ωB97M-V/SMD//B3LYP-D4 gives the aqueous cleavage of the Si-N bond of Si(NH2)3-NH2 (a cluster model of silicon nitride) by F⁻ (3 further explicit waters, etchant at 1 mol/L, associative path) (remark: this method missed its lab check) a relative Gibbs energy of the pre-reactive complex (25 °C, separated reactants as zero) of 26.2 kJ mol⁻¹, a ΔG of TS1 for Si-F bond formation at 25 °C with respect to the separate reactants of 74.1 kJ mol⁻¹, a Gibbs energy change from the separated reactants to the first intermediate (adduct) at 25 °C of 56.7 kJ mol⁻¹, a Gibbs free energy of the second transition state (H transfer) relative to the separated reactants at 25 °C of 59.1 kJ mol⁻¹, a Gibbs free energy of the second intermediate (adduct) relative to the separated reactants at 25 °C of 39.2 kJ mol⁻¹ and a Gibbs free energy of TS3 (Si-N bond cleavage) relative to the separated reactants at 25 °C of 62.3 kJ mol⁻¹.

r2SCAN+rVV10//rev-vdW-DF2 gives the reaction RhCp(CO)* → Rh(Cp)* + CO* on Si-terminated MnP-type RhSi(011) (axes b < a < c) (remark: this method puts whole depositions too far uphill) a reaction energy with each species adsorbed separately of -0.08 eV.

DFT-PBEsol predicts that V_Al–V_Re complex in Al6Re (space group Cmcm) (remark: not checked against measurements; may depend on the cell's size) has an Eb (isolated defects minus complex) for Al vacancy and Re vacancy of 0.50 eV.

HISS gives a vacancy of Zr in monoclinic ZrO2 (space group P21/c) (net spin 1 μB at charge -1 and 0 μB at charge -2, in a metastable form at charge -1) (remark: one charge is never the lowest (negative U); the host also self-traps holes; such barriers missed their lab check, and real ones can be far lower) a Marcus barrier for hole capture in charge state -2 of 0.11 eV.

optB88-vdW//rev-vdW-DF2 predicts that Ta3I7 (space group Cmce) (remark: not checked against measurements) has a harmonic-phonon reaction free energy for formation from solid Ta and I2 gas (200 °C, 1 bar) of -0.495 eV per atom, a harmonic-phonon reaction free energy for formation from solid Ta and I2 gas (300 °C, 1 bar) of -0.436 eV per atom and a harmonic-phonon reaction free energy for formation from solid Ta and I2 gas (400 °C, 1 bar) of -0.378 eV per atom.

one-shot HSE06 on r2SCAN+rVV10 orbitals and geometries predicts that a free-standing (010) slab of polar orthorhombic (Pca21) HfO2 with 2 cation layers (c as the polar axis, lateral cell dimensions optimized, areas of the unrelaxed slab, no adsorbates) (remark: not checked against measurements) has an E(parent bulk) − E(monoclinic P21/c bulk) of 71.9 meV per cation.

LAK on r2SCAN geometries gives a Ga atom (neighbours O at 1.82, 1.92 and 1.95 Å; H at 1.95 Å; nearest metal Zn at 2.70 Å; 1.69 Å from the defect) with the most spin in its sphere at an O vacancy holding one H (charge 0; as H on metal; the missing O was bonded to 2 Ga and 1 Zn; nearest metals Ga at 1.7 Å, Zn at 1.9 Å, Ga at 1.9 Å, Ga at 2.9 Å and Zn at 3.5 Å) in amorphous mixed oxide of indium, gallium and zinc in the atomic proportions 1:3:2 (remark: not checked against measurements; a learned potential made the glass; the isotropic part lacks core polarization; this form is never the stable one in HSE06) a ⁶⁹Ga Fermi-contact hyperfine constant of 2332 MHz, a smallest-magnitude principal value of the ⁶⁹Ga hyperfine tensor of 2259 MHz, a ⁶⁹Ga hyperfine tensor eigenvalue of second-largest magnitude of 2264 MHz and a ⁶⁹Ga hyperfine coupling Azz (largest-magnitude principal value) of 2474 MHz.

TASK on r2SCAN geometries predicts that GaN (P63mc) with Si on 1.39% of the N sites (6.1×10²⁰ cm⁻³) (periodic array of neutral dopants, at the undoped r2SCAN lattice, no spin-orbit coupling) (remark: not checked against measurements) has a computed average energy above Ev of the dopant-induced gap band in the majority-spin channel of 0.69 eV, a computed E_bottom(in-gap impurity band, majority spin) − EV of 0.60 eV, a computed E_top − E_VBM of the majority-spin in-gap impurity band of 0.77 eV, an occupancy of the majority-spin in-gap impurity band of 100 %, a proportion of the impurity-induced majority-spin gap states residing on silicon of 21 % and a percentage of the dopant-induced majority-spin band in the gap residing on the atoms next to silicon of 24 %.

r2SCAN+rVV10 on rescaled rev-vdW-DF2 geometries gives P_Cu in Cu(110) (site depth 1.2 Å) (structural relaxation displaces phosphorus from the site) (remark: the same calculation in rev-vdW-DF2 missed its lab check on pure metals) a substitution energy E_sub with PH3 gas minus 3/2 H2 as the P reservoir and solid Cu as the Cu reservoir of -0.60 eV and an energy change on moving the impurity to this site from an equivalent site 3.7 Å below the surface of -0.60 eV.

DFT-r2SCAN predicts that a Ga atom (bonded to 5 O; 3.51 Å from the defect) at an O vacancy (charge 0; the missing O was bonded to 1 In, 1 Ga and 1 Zn; nearest metals Zn at 1.7 Å, Ga at 1.7 Å, In at 2.5 Å, Ga at 2.6 Å and In at 2.9 Å) in a-InGaZnO4 (remark: not checked against measurements; a learned potential made the glass; includes a lasting rearrangement of the glass; with the core hole its sign may differ) has an initial-state Ga 1s binding energy relative to the average for gallium in the defect-free film of -0.10 eV and an initial-state Ga 1s core-level binding energy shift relative to the same atom in the defect-free structure of -0.02 eV.

r2SCAN with HSE06 band edges gives a substitutional Mo impurity at the B site in Al7BN8 (space group Cm) (chemically ordered alloy, growth conditions giving the lowest formation energy, Δμ(Mo) = 0 eV, Δμ(B) = -1.66 eV with respect to elemental Mo and B) (remark: the host itself is unstable; the chemical potentials are unsure; not checked against measurements) a formation energy in the +2 charge state with the Fermi level at the valence band maximum of -4.29 eV, a formation energy in the +1 charge state with the Fermi level at the valence band maximum of -2.74 eV, a formation energy in the 0 charge state with the Fermi level at the valence band maximum of 0.71 eV, a formation energy in the -1 charge state with the Fermi level at the valence band maximum of 4.63 eV, a formation energy in the -2 charge state with the Fermi level at the valence band maximum of 9.88 eV and a formation energy in the -3 charge state with the Fermi level at the valence band maximum of 15.25 eV.

rev-vdW-DF2 predicts that chain-C6 adsorbed on Al-terminated RuAl(100) (chain-C6: a chain of bare carbon atoms) has a nearest surface Al distance from adsorbate C of 2.02 Å and a maximum C–C bond distance in the adsorbate of 1.33 Å.

B2GP-PLYP-D3(BJ)//ωB97X-D3(BJ) gives the gas-phase dissociative ionization e⁻ + Mg(OMe) → Mg + OCH3⁺ (rearranged) + 2 e⁻ (remark: not checked against measurements) a minimum energy thermochemically required for the reaction at 0 K of 9.72 eV.

HSE06 + Boltzmann transport with a constant mean free path predicts that LuAlSi (space group Cmcm) (r2SCAN structure, axes a < c < b) (remark: the same calculation in r2SCAN missed its lab check; the mean Hall coefficient's sign depends on the scattering that is assumed; so anisotropic that a polycrystal's value can lie far from the mean) has an ordinary RH at 295 K (H ∥ a, low-field limit, negative if electron-like) of -0.006 ×10⁻¹⁰ m³/C, an initial slope dρ_H/dB of the ordinary Hall resistivity for B ∥ b at 295 K (negative if electron-like) of -0.588 ×10⁻¹⁰ m³/C, an ordinary Hall resistivity per unit field ρH/B at 295 K for weak B along c (negative for electron-like conduction) of 5.46 ×10⁻¹⁰ m³/C and a direction-averaged ordinary low-field Hall coefficient RH at 295 K (negative for electrons) of 1.62 ×10⁻¹⁰ m³/C.

DFT-r2SCAN predicts that a substitutional Co impurity at the Zr site in ordered Hf0.5Zr0.5O2 (space group Cmmm) has a nearest-neighbor Co-O distance (charge state -3) of 2.14 Å and a displacement of Co from the lattice site in charge state -3 of 0.00 Å.

rev-vdW-DF2 gives CH3C(CH3)NC(CH3)N* → CH3C(CH2)NC(CH3)N* + H* on Al/Ni-terminated NiAl(110) (remark: this method missed its lab check) a reaction barrier measured from the adsorbed reactant of 0.69 eV.

harmonic transition-state theory on RPBE//rev-vdW-DF2 gives the reaction Ti(N(CH3)2)2Cl* + Al(CH3)3Cl* → Ti(N(CH3)2)2(CH3)Cl* + Al(CH3)2Cl* on Al-terminated γ-TiAl(110) (remark: only an estimate, as no saddle converged) a log₁₀(k_−1/s⁻¹), reverse step, per site with θ = 1 for each reacting adsorbate, T = 300 °C of -1.2.

DFT-HSE06 gives an Y interstitial defect in c-Si (charge 0, spin 3/2, about Td symmetry, nucleus: Si with 4 Si at 2.35 to 2.36 Å, 8.07 Å from the atom with the most spin, mean of 24 alike) (remark: the ground state is unsure; probably depends on the cell's size) a Voronoi spin population of the atom of 0.007 electrons and a PAW-sphere s spin population of the atom of 0.001 electrons.

r2SCAN ΔSCF predicts that a Zn atom (neighbours O at 1.96, 2.03, 2.21 and 2.27 Å; H at 1.63 Å; nearest metal Ga at 3.06 Å; 1.63 Å from the defect) at interstitial H (charge -1; as H on metal; nearest metals Zn at 1.6 Å, Zn at 1.7 Å, Ga at 2.3 Å, Zn at 2.8 Å and In at 3.1 Å) in amorphous mixed oxide of indium, gallium and zinc in the atomic proportions 1:3:6 (remark: not checked against measurements; a learned potential made the glass; usually not the lowest form at this charge; without the cell's charged background, about 0.2 eV higher per unit of positive charge) has a Zn 2p core-level shift (CLS) from the mean Zn binding energy in the pristine film of -0.01 eV.

a collision-limit estimate on ωB97M-V//PBE0-D3(BJ) predicts that the gas-phase reaction ScCl2(NEt2) → ScCl2 + NEt2 (remark: not checked against measurements; unsure, as CCSD(T) disagrees) has a log10 k∞ (s⁻¹), upper bound, 200 °C of -20.8, a log10 k∞ (s⁻¹), upper bound, 300 °C of -13.8 and a log10 k∞ (s⁻¹), upper bound, 400 °C of -8.8.

r2SCAN+rVV10 gives SiMe3(NEt2) adsorbed on W(110), with half a layer of O in threefold hollows (2×1) (coverage 0.88 × 10¹⁴ cm⁻², molecular state) (remark: not checked against measurements) a binding energy to the surface (negative if bound) of -0.95 eV.

DFT-PBEsol predicts that tetragonal (P42/nmc) HfO2:Sr with Sr at a cation-site fraction of 3.12% and compensating V_O at an O-site fraction of 1.56% (polar-phase (111) in-plane lattice, ε∥ = -3%, this phase in its lowest-energy epitaxial orientation, single quasirandom Hf31SrO63 supercell) (remark: the same calculation in r2SCAN+rVV10 missed its lab check; the tetragonal cell is distorted, and is tetragonal only on average) has an energy relative to the polar orthorhombic Pca2_1 film of -4.2 meV per formula unit.

In experiments on PtSn2 (Fm-3m), a = 6.43 Å (fluorite type (C1), 298 K). RPBE predicts that fluorite-type PtSn2 has an a of 6.604 Å.

r2SCAN+rVV10 predicts that HCl adsorbed on GaAs(110), with one OH on each top Ga and one H on each top As (coverage 0.74 per nm², reacted: split into Cl (on Ga) and OH2 (with OH from the surface, unbound), 1 Cl-H bond opened) (remark: not checked against measurements; the surface is metastable, as it has a lower form) has an adsorption energy with surface reaction, referenced to the gas-phase molecule (exothermic negative) of -1.35 eV.

r2SCAN on r2SCAN+rVV10 geometries gives a surface Ni atom (bonded to 4 Si, and to S of the adsorbate; 0.1 Å above the adsorbate-free surface's top heavy atom) beside intact adsorbed COS on clean NiSi(010) surface (indexed in Pnma with b as the shortest axis) (θ = 0.89 nm⁻²) (remark: the thin slab distorts; the surface is metastable, as it has a lower form) a Bader atomic charge q(Ni) in the electronic ground state of -0.40 e and a Bader charge of Ni with the core hole (hole charge included) of -0.02 e.

transition-state theory on rev-vdW-DF2//r2SCAN+rVV10 predicts that the reaction N-H* + Hf(NEtMe)4 → N-Hf(NEtMe)3* + HNEtMe (Hf(NEtMe)4 = tetrakis(ethylmethylamido)hafnium) on a-Si3N4 surface bearing 4.3 NH2 groups and 4.3 NH groups per nm² (2.33 nm² slab cell, gas phase at 10 Pa) (remark: this method missed its lab check on sticking probabilities; its edge-sharing tetrahedra may be unusually reactive; one patch of a glass that a learned potential made; the slab has a lower form) has an activation energy of the reaction from the adsorbed state, from the local Arrhenius slope at 250 °C of 0.32 eV, a log10 of the surface reaction rate constant relative to the adsorbed state, k in s⁻¹, T = 250 °C of 9.4, a log10 of the backward rate constant (s⁻¹) at 250 °C of 9.7 and a decadic logarithm of the reaction probability per incident molecule at 250 °C of -3.5.

DFT-r2SCAN gives an extra Co atom in amorphous HfSiO4 (charge +1, mean over cells' lowest sites) (remark: a learned potential made the glass) an electrons lost by Co according to Bader charge analysis of 0.83 e and a total spin magnetic moment of 2 Bohr magnetons.

a collision-limit estimate on ωB97M(2)//PBE0-D3(BJ) gives the gas-phase reaction GeH3(OH) → GeH3 + OH (remark: not checked against measurements) a log10 k∞ (s⁻¹), upper bound, 200 °C of -29.0, a log10 k∞ (s⁻¹), upper bound, 300 °C of -20.9 and a log10 k∞ (s⁻¹), upper bound, 400 °C of -15.3.

ωB97M-V//ωB97X-D3(BJ) gives the gas-phase dissociation CrCp2 → CrCp + Cp (remark: not checked against measurements) a bond dissociation energy at 0 K of 3.82 eV.

r2SCAN+rVV10//rev-vdW-DF2 predicts that the reaction cyclo[CH(Si)CHCHCHCH]* → (Cp)* + Si* on Si-terminated TiSi(210) (axes b < c < a) (remark: not checked against measurements) has a reaction energy with each species adsorbed separately of -0.63 eV.

LAK + Landauer transport predicts that interstitial C at the Σ9 (221)[1-10] symmetric tilt grain boundary in fluorite CoSi2 (0.79 solute atoms per nm²) (remark: the same calculation in r2SCAN missed its lab check on pure metals' clean boundaries; may not be converged) has a change in specific resistance relative to the clean grain boundary of -0.17 fΩ m², a specific resistance of 1.89 fΩ m², a ⟨R⟩, average electron reflection probability of 60.3 % and a Landauer conductance per unit area of 0.3198 ×10¹⁵ S/m².

B2GP-PLYP-D3(BJ)//ωB97X-D3(BJ) predicts that the reaction OsH2(g) + e⁻ → OsH⁺(g) + H⁻(g) + e⁻ (remark: not checked against measurements) has a minimum energy thermochemically required for the reaction at 0 K of 10.45 eV.